glassy Si$_{30.8}$Ba$_{3.8}$O$_{65.4}$
functional: r²SCAN+rVV10
remark: a learned potential made the glass
dens.: 2.683 g/cm³
tensile modulus: 54.6 GPa
mean cationic coordination number ⟨CN⟩: 4.32
average distance between bonded atoms: 1.837 Å
per-atom formation energy: -3.01 eV per atom

amorphous Sn43In31Zn15Si11 oxide
functional: r²SCAN+rVV10
remark: a learned potential made the glass
dens.: 6.079 g/cm³
tensile modulus: 112 GPa
mean cationic coordination number ⟨CN⟩: 5.38
average distance between bonded atoms: 2.051 Å
per-atom formation energy: -1.88 eV per atom

glassy Al$_{18.5}$B$_{13.3}$Si$_{7.7}$Ba$_{3.4}$O$_{37.6}$N$_{19.4}$
functional: r²SCAN+rVV10
remark: a learned potential made the glass
dens.: 3.071 g/cm³
tensile modulus: 116 GPa
mean cationic coordination number ⟨CN⟩: 4.18
average distance between bonded atoms: 1.898 Å
per-atom formation energy: -2.31 eV per atom

amorphous Ga54Sn46 oxide
functional: r²SCAN+rVV10
remark: a learned potential made the glass
dens.: 6.001 g/cm³
tensile modulus: 126 GPa
mean cationic coordination number ⟨CN⟩: 5.25
average distance between bonded atoms: 1.986 Å
per-atom formation energy: -1.86 eV per atom

glassy Si$_{22.6}$La$_{12.9}$B$_{4.8}$O$_{35.2}$N$_{24.4}$
functional: r²SCAN+rVV10
remark: a learned potential made the glass
dens.: 4.210 g/cm³
tensile modulus: 101 GPa
mean cationic coordination number ⟨CN⟩: 4.94
average distance between bonded atoms: 2.084 Å
per-atom formation energy: -2.41 eV per atom

amorphous Co80B12Si8
functional: r²SCAN
remark: a learned potential made the glass
dens.: 8.189 g/cm³
⟨CN⟩: 12.2
average distance between bonded atoms: 2.439 Å
per-atom formation energy: 0.00690 eV per atom

amorphous As24Si13Ge6Se57
functional: a learned potential
dens.: 3.741 g/cm³
number density: 31.73 atoms/nm³
⟨r⟩: 2.625

amorphous Al38B37Si25 oxide
functional: r²SCAN+rVV10
remark: a learned potential made the glass
dens.: 2.388 g/cm³
tensile modulus: 64.5 GPa
mean cationic coordination number ⟨CN⟩: 3.75
average distance between bonded atoms: 1.621 Å
per-atom formation energy: -2.85 eV per atom

glassy Zr$_{23.3}$Y$_{13.1}$O$_{58.5}$N$_{5.1}$
functional: r²SCAN+rVV10
remark: a learned potential made the glass
dens.: 5.344 g/cm³
tensile modulus: 126 GPa
mean cationic coordination number ⟨CN⟩: 6.35
average distance between bonded atoms: 2.202 Å
per-atom formation energy: -3.55 eV per atom

glassy Hf$_{19}$Al$_{10}$Zr$_{6.3}$Si$_{1.9}$O$_{49.6}$N$_{13.2}$
functional: r²SCAN+rVV10
remark: a learned potential made the glass
dens.: 7.327 g/cm³
tensile modulus: 157 GPa
mean cationic coordination number ⟨CN⟩: 5.73
average distance between bonded atoms: 2.056 Å
per-atom formation energy: -3.10 eV per atom

amorphous Sn70In20Zn10 oxide
functional: r²SCAN+rVV10
remark: a learned potential made the glass
dens.: 6.545 g/cm³
tensile modulus: 116 GPa
mean cationic coordination number ⟨CN⟩: 5.68
average distance between bonded atoms: 2.077 Å
per-atom formation energy: -1.73 eV per atom

amorphous Ge17Sb11Se72
functional: r²SCAN+rVV10
remark: a learned potential made the glass
dens.: 4.447 g/cm³
tensile modulus: 14.3 GPa
⟨CN⟩: 2.47
average distance between bonded atoms: 2.447 Å
per-atom formation energy: -0.143 eV per atom

amorphous Ni82Ta10B8
functional: r²SCAN
remark: a learned potential made the glass
dens.: 10.20 g/cm³
⟨CN⟩: 12.0
average distance between bonded atoms: 2.474 Å
per-atom formation energy: -0.0560 eV per atom

amorphous (SiO$_2$)$_{0.844}$(B$_2$O$_3$)$_{0.156}$
functional: r²SCAN+rVV10
remark: a learned potential made the glass
dens.: 2.086 g/cm³
tensile modulus: 47.4 GPa
mean cationic coordination number ⟨CN⟩: 3.72
average distance between bonded atoms: 1.565 Å
per-atom formation energy: -2.85 eV per atom

glassy Sn$_{26.2}$Ga$_{4.4}$Si$_{3.4}$O$_{65.9}$
functional: r²SCAN+rVV10
remark: a learned potential made the glass
dens.: 6.097 g/cm³
tensile modulus: 123 GPa
mean cationic coordination number ⟨CN⟩: 5.59
average distance between bonded atoms: 2.016 Å
per-atom formation energy: -1.88 eV per atom

amorphous La55Ti19Mg17Y9 oxide
functional: r²SCAN+rVV10
remark: a learned potential made the glass
dens.: 5.454 g/cm³
tensile modulus: 91.2 GPa
mean cationic coordination number ⟨CN⟩: 6.07
average distance between bonded atoms: 2.307 Å
per-atom formation energy: -3.55 eV per atom

glassy Si$_{27.1}$Al$_{10}$O$_{50.3}$N$_{12.6}$
functional: r²SCAN+rVV10
remark: a learned potential made the glass
dens.: 2.610 g/cm³
tensile modulus: 118 GPa
mean cationic coordination number ⟨CN⟩: 4.02
average distance between bonded atoms: 1.692 Å
per-atom formation energy: -2.57 eV per atom

glassy Hf$_{27.7}$Si$_{7.3}$Zr$_{3.5}$O$_{30.8}$N$_{30.8}$
functional: r²SCAN+rVV10
remark: a learned potential made the glass
dens.: 8.502 g/cm³
tensile modulus: 166 GPa
mean cationic coordination number ⟨CN⟩: 5.64
average distance between bonded atoms: 2.087 Å
per-atom formation energy: -2.56 eV per atom

amorphous As36S50Se14
functional: r²SCAN+rVV10
remark: a learned potential made the glass
dens.: 3.324 g/cm³
tensile modulus: 14.4 GPa
⟨CN⟩: 2.36
average distance between bonded atoms: 2.300 Å
per-atom formation energy: -0.0476 eV per atom

glassy germanium-silicon-tellurium (22 at.% Ge, 12 at.% Si and 66 at.% Te)
functional: a learned potential
dens.: 4.900 g/cm³
number density: 28.49 atoms/nm³
⟨r⟩: 2.733

glassy arsenic-tellurium-selenium (14 at.% As, 74 at.% Te and 12 at.% Se)
functional: r²SCAN+rVV10
remark: a learned potential made the glass
dens.: 5.419 g/cm³
tensile modulus: 17.1 GPa
⟨CN⟩: 2.34
average distance between bonded atoms: 2.726 Å
per-atom formation energy: 0.106 eV per atom

glassy La$_{17.2}$Ti$_{11.2}$Nb$_{6.7}$O$_{64.9}$
functional: r²SCAN+rVV10
remark: a learned potential made the glass
dens.: 5.441 g/cm³
tensile modulus: 91.6 GPa
mean cationic coordination number ⟨CN⟩: 6.51
average distance between bonded atoms: 2.270 Å
per-atom formation energy: -3.50 eV per atom

glassy Zn$_{17.7}$Sn$_{8.9}$Al$_{6.6}$W$_{5.4}$O$_{61.5}$
functional: r²SCAN+rVV10
remark: a learned potential made the glass
dens.: 5.821 g/cm³
tensile modulus: 94.2 GPa
mean cationic coordination number ⟨CN⟩: 4.83
average distance between bonded atoms: 1.961 Å
per-atom formation energy: -2.02 eV per atom

glassy Si$_{23}$Y$_{8.5}$Al$_{3.9}$O$_{64.6}$
functional: r²SCAN+rVV10
remark: a learned potential made the glass
dens.: 3.107 g/cm³
tensile modulus: 78.2 GPa
mean cationic coordination number ⟨CN⟩: 4.55
average distance between bonded atoms: 1.869 Å
per-atom formation energy: -3.19 eV per atom